DFT results

Crystal	Symmetry	Functional	Remark	Enthalpy of mixing ΔH_mix from the Fm-3m end members ZrAu2Al and ZrPd2Al [meV/atom]
ZrPdAuAl	Imm2	PET-OMAD-S (machine-learned potential)	doubtful: the cell and its end members may not have kept one structure	0.324